## NaLiNi2O4 in P-1
r²SCAN results
density: 4.792 g/cm³
mean distance to the nearest neighbour: 1.948 Å
lattice constant a: 2.972 Å
lattice constant b: 4.958 Å
lattice constant c: 5.201 Å
mean distance from Na to its 6 nearest neighbours: 2.254 Å

## Ti2GeC in R3m
r2SCAN-L results
formation energy: -0.82 eV per atom

## CdGaF6 in R-3
PET-MAD-S 1.6 (machine-learned potential) results
bulk modulus: 23 GPa

## BaCaOSe in P63mc
SevenNet-0 (machine-learned potential) results
elastic constant C44: 19.97 GPa
Poisson's ratio (Hill average): 0.331
longitudinal speed of sound in a polycrystal: 4.085 km/s
transverse speed of sound in a polycrystal: 2.055 km/s
elastic Debye temperature: 225.3 K